First-principles data

Crystal  Symmetry  Case  Theory  Remark  Result
loss of one O atom from adsorbed HCOOH to the Mo(110) surface, leaving CHOH* and O*, at an oxygen precoverage of 10.7 atoms per nm²  -  1.12 nm² surface supercell  harmonic transition-state theory on optB88-vdW//rev-vdW-DF2  the same calculation in rev-vdW-DF2 missed its lab check on clean surfaces' barriers; the layer has a lower arrangement that the search missed; the barrier may be far too high, as the path may not begin at the reactant's lowest pose; counts from the reactant's rearranged layer; the top may be too high, as its layer is in a higher form than the reactant's  base-10 logarithm of the per-site reverse rate constant in s⁻¹ at 300 °C and unit coverages -5.5
Ti(N(CH3)2)Cl adsorbed on Al-terminated Al3Ti(110)  -  -  rev-vdW-DF2  the program warned about an electronic state  d(Ti–Cl) in the adsorbate 2.33 Å
Cl-passivated Si(001)-2×1  -  reaction AsH3(g) + Cl* → AsH2* + HCl(g) (exchange with a surface group; the two bonds swap partners) at a surface Ge atom next to Si, 2.36 nm² surface cell  HSE06-D3(BJ)//r2SCAN+rVV10  not checked against measurements  E_act (adsorbed reactants → TS) 0.72 eV; transition-state energy relative to the separated reactants 0.52 eV; activation barrier for the reverse reaction, starting from the adsorbed products 0.50 eV
substrate-free ultrathin film of anatase-type TiO2 (parent space group I41/amd, (101) orientation, 4 cation layers)  -  biaxial strain ε = -2%, bare surfaces  r2SCAN+rVV10  not checked against measurements  mean cation q_Bader (cation layer 1 from the surface, two-face average) 2.30 e; mean cation q_Bader (cation layer 2 from the surface, two-face average) 2.35 e
Li13Sn5  P-3m1, no. 164  crystal structure from r2SCAN  r2SCAN + SOC + Boltzmann transport with a constant mean free path  not checked against measurements  [ρ(B) − ρ(0)]/ρ(0) (orbital, B ⊥ J, mean of three axes, Bλ = 100 T nm) 1.6 %; [ρ(B) − ρ(0)]/ρ(0) (orbital, B ⊥ J, mean of three axes, Bλ = 1000 T nm) 58 %; ordinary (orbital) longitudinal magnetoresistance averaged over three axes at a field–mean-free-path product of 100 T nm 1.0 %; ordinary (orbital) longitudinal magnetoresistance averaged over three axes at a field–mean-free-path product of 1000 T nm 24 %
β-trisilicon tetranitride  -  antimony dopant on a nitrogen site, charge -3, spin 1/2, on the N site with 3 Si at a mean 1.74 Å, about C1 symmetry, nucleus: N with 3 Si at 1.71 to 1.78 Å, 4.25 Å from the atom with the most spin  r2SCAN on HSE06 geometries  this charge is never the stable one  C_Q(¹⁴N) -2.18 MHz; net unpaired spin inside the atomic Voronoi polyhedron 0.043 electrons
amorphous In-Ga oxide (In:Ga = 1:2)  -  nearest metal to an H on metal at an O vacancy holding one H (charge -1; with two electrons trapped on metals)  LAK ΔSCF on r2SCAN geometries  not checked against measurements; a learned potential made the glass; some sites may ionize in a larger cell; most sites are probably less stable than at charge +1  1-standard-deviation spread of the Ga 2p XPS chemical shift over the 4 sites at which that atom is gallium 0.34 eV
rock salt AlN with Cr on 4.17% of the cation sites  -  stress-free, one quasi-random Al46Cr2N48 cell  DFT-LDA  the same calculation in r2SCAN+rVV10 missed its lab check  ΔE relative to wurtzite 116.0 meV per formula unit
reaction AlCpCl2* → AlCl2* + (Cp)* on Al/Sc-terminated Al3Sc(111)  -  -  r2SCAN+rVV10//rev-vdW-DF2  the same calculation in rev-vdW-DF2 missed its lab check; the surface itself rearranges; no saddle, as the path falls straight to the products  ΔE_max of the proposed path vs. adsorbed reactant 0.04 eV; energy of the highest point on the proposed path relative to the gas-phase reactant -1.82 eV
gas-phase dissociative electron attachment e⁻ + GaMe2Et → GaMeEt⁻ + CH3  -  -  B2GP-PLYP-D3(BJ)//ωB97X-D3(BJ)  not checked against measurements  E_th (thermochemical, 0 K) 2.19 eV
an isolated pair of neutral Si and Sb atoms  -  lowest electronic state found, spin-unrestricted  scalar-relativistic Hartree-Fock  the basis may hold a barely bound electron too tightly; unlike r2SCAN's  net number of unpaired electrons at 0.4 Å 3
non-crystalline In–Ga–Zn oxide with [In]:[Ga]:[Zn] = 3:1:2  -  In atom (neighbours O at 2.11, 2.11 and 2.14 Å; nearest metal In at 3.16 Å; 1.76 Å from the defect) with the most spin in its sphere at an O vacancy (charge +1; the missing O was bonded to 1 In, 1 Ga and 2 Zn; nearest metals In at 1.8 Å, Zn at 2.2 Å, Zn at 2.6 Å, Ga at 3.0 Å and Ga at 3.6 Å)  HSE06 on r2SCAN geometries  not checked against measurements; a learned potential made the glass; this method's Ga and In couplings were 30 to 70% too small in two measured radicals; the isotropic part lacks core polarization; this form is never the stable one in HSE06  isotropic hyperfine parameter a for In-115 5032 MHz; principal value of A(¹¹⁵In) with the smallest magnitude 4938 MHz; second-strongest principal hyperfine coupling to the indium-115 nucleus 4938 MHz; ¹¹⁵In hyperfine interaction along the principal axis of strongest coupling 5218 MHz
quartz (silicon(IV) oxide)  P3_221, no. 154  tin dopant on a silicon site complexed with the hydrogen interstitial, charge 0, spin 1/2, about C1 symmetry, nucleus: O with 1 Si at 1.61 Å and 1 Sn at 1.95 Å, 1.95 Å from the atom with the most spin  HSE06 hybrid DFT  -  p-orbital spin population in the atom's PAW sphere 0.099 electrons
perovskite-phase CaTiO3 with 1 aluminum and 1 tantalum co-substituted for titanium in every 8 formula units  -  most stable configuration found, fully relaxed, P-1 symmetry, pseudocubic a ≤ b ≤ c  DFT-LDA  not checked against measurements  length of lattice vector a 3.761 Å; unit-cell dimension b 3.769 Å; length of lattice vector c 3.772 Å; volume per formula unit 53.47 Å3; mean angle subtended at a shared anion by adjacent octahedral cations 153.6 deg; largest absolute difference between a cell angle and 90° 1.0 deg
alpha-Al2O3  R-3c  Bi on Al's site, in its lowest form at each charge  HSE06 hybrid DFT  the supercell may bias an open shell's anisotropy; not checked against measurements  dE_f/dε_∥ ((001) biaxial strain, tension positive, charge state +1, E_F = E_VBM) -364 meV/%; rate of change of formation energy with axial tensile strain, stress applied along [100] only, charge +1, electron chemical potential at the valence band maximum -128 meV/%
interstitial H near the SiO2/4H-SiC interfaces on both polar faces  -  7.0 Å into the 4H-SiC from interface 2, the C face, (000-1), of 4H-SiC against SiO2, bonded to 1 C + 1 Si at charge +1, bonded to 4 Si at charge -1  HSE06 hybrid DFT  one site in one model; a metastable level; this method missed its lab check  thermodynamic transition level ε(0/-1) relative to the valence band maximum of amorphous SiO2 3.56 eV; thermodynamic transition level (0/-1), energy below the conduction band minimum of amorphous SiO2 3.91 eV
Ag_3 cluster on the clean InP(110) surface  -  most stable cluster geometry obtained, surface reaction not included  rev-vdW-DF2  the same calculation in r2SCAN+rVV10 missed its lab check  energy gain per atom on clustering of isolated adatoms (positive if clustering is favorable) 0.40 eV; binding energy of one atom to the rest of the adsorbed cluster, relative to an isolated adatom (positive if bound) 0.23 eV; excess energy per atom relative to the bulk metal 0.67 eV; E_b/n relative to isolated gas-phase atoms (positive = bound) 2.10 eV
gaseous InMe(OMe)⁺  -  cation of: methoxo(methyl)indium  ωB97M-V//ωB97X-D3(BJ)  -  2S+1 (ground state) 1
germanium substituted for one silicon atom 4.2 Å beneath the silicon-terminated (011) surface of RhSi with the MnP-type structure  -  axes chosen so that b < a < c  rev-vdW-DF2  -  vertical offset of Ge above the highest atoms of the clean substrate -4.22 Å; off-site displacement of Ge 0.03 Å; minimum Ge–Rh interatomic distance 2.46 Å; minimum Ge–Si interatomic distance 2.70 Å; net Bader charge of Ge 0.41 e; maximum host-atom displacement 0.08 Å
ligand-exchange pathway from InCl3 + AlH(CH3)2 to InHCl2 + Al(CH3)2Cl in the gas phase  -  -  ωB97X-D3(BJ)  -  length of the newly formed In–H bond in the first product 1.69 Å; In–H Mayer bond order in the first product (new bond) 0.95; In Hirshfeld charge (first product) 0.62 e; length of the new aluminum–chlorine bond in the second reaction product 2.11 Å; Mayer bond order of the second product's new aluminum–chlorine bond 1.14; Hirshfeld partial charge q(Al) in the second product 0.58 e
Ta(NMe2)5 adsorbed on bare bixbyite In2O3(111)  -  coverage 0.56 per nm², intact  rev-vdW-DF2//r2SCAN+rVV10  not checked against measurements; partly dissociated, with a bond stretched by over 18%  E_slab+ads − E_slab − E_ads,free -1.46 eV
a-InGaZnO4 with OH coverage of 6.9 nm⁻²  -  S atom (in SH; bonded to H, and to Zn of the surface; accepting 2 H bonds from O, donating an H bond to O) of reacted H2S (split into SH (on Zn) and H (on O)), coverage = 0.86/nm2  r2SCAN ΔSCF on r2SCAN+rVV10 geometries  not checked against measurements; one small patch, and a learned potential made the glass; the surface is metastable, as it has a lower form; other products may be lower  S 2p3/2 binding energy shift relative to S bonded to 2 H in gas-phase H2S -3.64 eV; S 2p3/2 initial-state shift vs. S bound to 2 H in H2S(g) -1.12 eV; screening contribution to the S 2p3/2 binding energy shift with respect to S bound to 2 H atoms in gaseous H2S -2.52 eV
carborundum  F-43m, no. 216  In on Si's site at the extrinsic stacking fault on (111), charge state -1  PBEsol on r2SCAN geometries  not checked against measurements  dopant segregation energy at the site closest to the fault plane, taken from the side of the polar fault with the lower dopant energy, negative values meaning segregation is favored 0.088 eV; minimum segregation energy over sites near the planar fault, for the side of the polar fault on which the defect has the lower energy, negative if bound to the fault -0.027 eV
gas-phase protolysis Ir(MeCp)(cod) + CH3OH → Ir(CH3O)(cod) + MeCpH  -  MeCpH: 1-methylcyclopentadiene, cod: 1,5-cyclooctadiene  ωB97M-V//ωB97X-D3(BJ)  this method missed its lab check on transition metals' reaction enthalpies  enthalpy change from reactants to products at 298 K 195.6 kJ/mol; ΔG_r at 1 bar and 100 °C 183.3 kJ/mol; ΔG_r at 1 bar and 200 °C 180.1 kJ/mol; ΔG_r at 1 bar and 300 °C 176.9 kJ/mol; ΔG_r at 1 bar and 400 °C 173.8 kJ/mol